At the r2SCAN ΔSCF on r2SCAN+rVV10 geometries level, a surface Zr atom (bonded to 6 O, and to C of the adsorbate; 1.8 Å below the adsorbate-free surface's top heavy atom) beside reacted CF2 (split into CHFO (with OH from the slab, on Zr) and F (on Zr)) on hydroxylated monoclinic ZrO2(-111), with 4.5 bridging OH per nm² (coverage 0.75 per nm²) (remark: its lab check passed, but had no case like this; its calibration, in a metal, may not carry over; other products may be lower; less sure for a transition metal in a compound) shows an E_B(Zr 3d5/2) (adsorbate-free surface E_vac = 0, calibrated to one experimental line) of 186.08 eV.
According to r²SCAN, an O atom (bonded to 2 In and 1 Ga; 3.52 Å from the defect) at an O vacancy holding one H (charge +1; as H on metal; the missing O was bonded to 4 In; nearest metals In at 2.1 Å, In at 2.1 Å, In at 2.4 Å, In at 2.5 Å and Ga at 3.4 Å) in non-crystalline In-Ga oxide of metal composition In:Ga = 2:1 (remark: not checked against measurements; a learned potential made the glass; without the cell's charged background, about 0.2 eV higher per unit of positive charge; with the core hole its sign may differ) has an O 1s XPS binding energy shift (initial-state approximation) referenced to the mean of all O sites in the defect-free film of -0.18 eV and a change in the atom's initial-state O 1s binding energy on introducing the defect of 0.10 eV.
At the LC-ωPBE-D3(BJ)/SMD//B3LYP-D4 level, the oxidation of the Ge–Ge bond in the germanium cluster model Ge(OH)2F–GeH3 by HO2⁻ in aqueous solution (3 further explicit waters, etchant at 1 mol/L, multistep oxidation) (remark: this method missed its lab check; the change with temperature is unreliable; ωB97M-V's barriers for Ge and SiGe are far above those from measured etch rates) shows a log10 k (Eyring, per bond, k in s⁻¹, 80 °C, 1 M etchant) of -2.5.
According to HISS, H interstitial in an amorphous Sn-Zn mixed oxide (Sn:Zn = 2:1 by moles of metal) (mean over sites) (remark: a learned potential made the glass; not checked against measurements) has an E_a,min (single proton hop to another O, q = +1) of 0.66 eV.
At the G0W0@ωB97X-D3(BJ)//ωB97X-D3(BJ) level, gaseous SiEt4 (name: tetraethylsilane) (remark: not checked against measurements) shows a binding energy of occupied level 11 counted down from the HOMO, degenerate levels counted once of 20.5 eV, a binding energy of occupied level 12 counted down from the HOMO, degenerate levels counted once of 23.8 eV and a binding energy of occupied level 13 counted down from the HOMO, degenerate levels counted once of 24.3 eV.
At the DD-RSH-CAM level, interstitial Cl in ScAl7N8 (space group Cm) (an ordered alloy) shows a d_min(Cl–N), q = +1 of 1.65 angstrom.
At the r2SCAN+rVV10 level, the reaction Ge-S + HCl → Ge-Cl + H-S of one molecule with one Ge-S bond in amorphous GeS2 (at the bond with the lowest transition state found) (remark: barely checked against measurements; a learned potential made the glass; probably about 0.2 eV too low, to judge by coupled cluster on molecules; the molecule may have easier ways to react; the attacked bond doesn't fully break) shows an activation barrier ΔE‡ referenced to the molecule's most stable precursor state at the bond of 0.05 eV.
At the r²SCAN level, α-In2Se3-type Ga2SeTe2 QL, atomic order Se-Ga-Te-Ga-Te (bottom first) (relaxed from a polar start, fourfold metal below and sixfold above) (remark: not checked against measurements; rough, as the gap is nearly or fully closed; the polar form is unstable; another form is lower than the polar one) shows a thickness between the outermost atomic planes of 6.75 angstrom, a Δz of the middle anion above the metals' average of 0.409 angstrom, an out-of-plane 2D polarization (positive upward) of -4.95 pC/m and an electrostatic potential step ΔV (upper minus lower vacuum) of -0.559 V.
At the PBEsol ΔSCF on r2SCAN+rVV10 geometries level, a Si atom (in H6NSi3; bonded to 2 H and N, and to N of the surface; Si-N 1.76 Å, Si-surface N 1.78 Å; one of 2 alike) of reacted trisilylamine (split into H6NSi3 (on N and Si) and 3 × H (on Si)) on bare β-Si3N4 (0001) surface (coverage 0.67 per nm²) (remark: its lab check passed, but had no case like this; the surface is metastable, as it has a lower form; other products may be lower) shows an E_B(Si 2p3/2) (adsorbate-free surface E_vac = 0, calibrated to one experimental line) of 107.33 eV and a Si 2p3/2 chemical shift referenced to the substrate's own Si 2p3/2 line of 0.60 eV.
At the PBEsol on rescaled r2SCAN geometries level, a freestanding 0.44 nm (100) film of cubic OsSi (space group Pm-3m, no. 221) (3 atomic layers, both faces Si-terminated, 300 K, current along [011]) (remark: not checked against measurements) shows a ballistic conductance per unit width of 4.82 G₀/nm, a ballistic Landauer conductance per cross-sectional area G/A of 0.847 ×10¹⁵ S/m², a ballistic conductance per unit area normalised by its bulk value of 1.80 and an electrical conductivity normalized to the bulk value for the same constant relaxation time of 0.977.
At the HSE06 level, a complex of substitutional P on the Si site and substitutional Ti on the Hf site (P_Si–Ti_Hf) in tetragonal HfSiO4 (space group I41/amd, no. 141) (charge -1, spin 1, about Cs symmetry, nucleus: Ti with 7 O at 2.13 to 2.46 Å, part of the defect and with the most spin) (remark: not checked against measurements; the sign means little, as η is near 1) shows an e²qQ/h of ⁴⁷Ti of -49.6 MHz and an asymmetry parameter η of 0.90.
According to ωB97M-V//ωB97X-D3(BJ), the encounter complex in the gas-phase silyl-transfer reaction between AlF3 and Si2Cl6 yielding Al(SiCl3)F2 and SiCl3F (singlet) (remark: not checked against measurements) has a H_rel (298 K, separated reactants as zero) of -52.8 kJ mol⁻¹.
According to harmonic transition-state theory on RPBE//rev-vdW-DF2, the reaction MoOCl3* → MoCl3* + O* on Mo(110) precovered with 10.7 CO per nm² (1.12 nm² cell) (remark: the saddle has no imaginary mode on a rigid slab; an earlier saddle may be higher; may be too fast, as any rise to the separated fragments isn't counted) has a log10 of the unblocked reaction probability per gas-surface encounter at 300 °C (no blocking by the layer) of -34.4.
At the DD-RSH-CAM level, interstitial Mg in luzonite Ga3AlAs4 (space group P-43m) (an ordered alloy) (remark: a lower state may be missing; the guest may have taken a host atom's site; this method missed its lab check) shows a (0/+2) thermodynamic transition level above the valence band edge of 1.23 eV and a (0/+2) thermodynamic transition level below the conduction band edge of 0.66 eV.
At the PBEsol on r2SCAN+rVV10 geometries level, an unsupported w-ZnO(10-10) film (P6_3mc, 6 cation layers) (2×1 cell, bare, doped with 1 Ga for Zn and 1 N for O per 34 Å² cell, dopants in the outermost cation layer) (remark: the same calculation in r2SCAN+rVV10 missed its lab check) shows a segregation energy of Ga from the film's middle, negative if favorable of -0.690 eV per Ga.
At the r²SCAN level, a Ga atom (bonded to 4 O; 2.96 Å from the defect) at an O vacancy (charge +2; the missing O was bonded to 1 Ga and 2 Zn; nearest metals Zn at 2.3 Å, Zn at 2.4 Å, Zn at 2.9 Å, Ga at 3.0 Å and Ga at 3.1 Å) in a-In–Ga–Zn–O with cation ratio In:Ga:Zn = 1:3:6 (remark: not checked against measurements; a learned potential made the glass; includes a lasting rearrangement of the glass; without the cell's charged background, about 0.2 eV higher per unit of positive charge; with the core hole its sign may differ) shows a Ga 1s XPS binding energy shift (initial-state approximation) referenced to the mean of all Ga sites in the defect-free film of 0.18 eV and a change in the atom's initial-state Ga 1s binding energy on introducing the defect of 0.48 eV.
At the RPBE//rev-vdW-DF2 level, adsorbed Al(CH3)2Cl on RhAl(110) (mixed Al/Rh termination, CH3 precoverage 7.9 nm⁻²) (1.01 nm² cell) (remark: the same calculation in rev-vdW-DF2 missed its lab check on clean surfaces) shows an adsorption energy, with more negative values meaning stronger binding of 0.16 eV.
At the optB86b-vdW on r2SCAN geometries level, the vanadium interstitial in tetragonal TiAlN2 (space group I41/amd, no. 141) (an ordered alloy) (remark: not checked against measurements; a lower, disordered structure isn't counted; it pushes an atom of Al off its site) shows a solution energy of V relative to bulk V of 7.96 eV.
According to HSE06 on r2SCAN geometries, a Ga atom (bonded to 4 O at 1.84 to 1.90 Å) (the higher in coupling of 2 such) in non-crystalline Ga-Zn oxide of metal composition Ga:Zn = 5:1 (defect-free, quenched sample 7) (remark: such values missed their lab check; a learned potential made the glass; the sign means little, as η is near 1) has a ⁷¹Ga quadrupole coupling constant (C_Q) of 18.1 MHz.
At the r²SCAN level, an In atom (bonded to 6 O; 2.74 Å from the defect) at interstitial H (charge +1; as a hydroxyl; nearest metals Ga at 2.5 Å, In at 2.6 Å, Ga at 2.6 Å, In at 2.7 Å and In at 2.8 Å) in a-In–Ga–Zn–O with cation ratio In:Ga:Zn = 3:2:1 (remark: not checked against measurements; a learned potential made the glass; without the cell's charged background, about 0.2 eV higher per unit of positive charge; with the core hole its sign may differ) shows an In 1s XPS binding energy shift (initial-state approximation) referenced to the mean of all In sites in the defect-free film of -0.07 eV and a change in the atom's initial-state In 1s binding energy on introducing the defect of 0.12 eV.
According to HSE06 + one-dimensional multiphonon theory, a complex of substitutional vanadium on the Si site and a missing C atom in 4H-SiC (space group P63mc, no. 186) (on the hexagonal site of C and the hexagonal site of Si, net spin 0 μB at charge -1 and 1 μB at charge -2, in a metastable form at charge -2) (remark: from an extrapolated curve; such values missed their lab check badly, and real capture can be far faster) has an electron trapping cross-section at 300 K, direct multiphonon mechanism, trap charge -1 before capture of 5.3e-17 cm², an electron trapping cross-section at 150 K, direct multiphonon mechanism, trap charge -1 before capture of 1.5e-17 cm², an electron trapping cross-section at 450 K, direct multiphonon mechanism, trap charge -1 before capture of 9.4e-17 cm², a nonradiative electron capture coefficient at 300 K, direct multiphonon emission, for a center initially in charge state -1 of 1e-09 cm³/s and a local Arrhenius activation energy of the electron-capture cross-section σ_n at about 300 K, trap charge -1 before capture of 0.04 eV.
According to RPBE//r2SCAN+rVV10, the etch step *TiCl + *O + HF(g) + H2O(g) → *TiCl-F + *O-H + H2O(g) (HF splitting its H-F bond over TiCl and O, with H2O as the proton's relay) on (110)-oriented rutile TiO2 whose chlorinated surface holds 2.6 terminal and 2.6 bridging Cl ligands per square nanometre (1.15 nm² cell) (remark: not checked against measurements; includes the strain of a crowded layer; sensitive to the slab's thickness) has a pre-reaction coadsorption energy of both molecules, negative when bound of -0.52 eV.
At the HISS level, a complex of a substitutional Si dopant and the vacancy (Si_C–v_C) in cubic diamond (C) (net spin 1 μB at charge +1 and 2 μB at charge 0) (remark: such values missed their lab check) shows a vertical emission energy for radiative electron capture at charge state +1 of 5.80 eV and a vertical optical transition energy for hole ionization at q = +1 of 0.22 eV.
According to RPBE//r2SCAN+rVV10, the etch reaction FeF3(s) + 2 Hhfac(g) → FeF(hfac)2(g) + 2 HF(g) of bulk FeF3 (space group R-3c) (remark: only r2SCAN+rVV10 has a lab check's verdict) has a ΔE_overall per atom removed of 0.67 eV.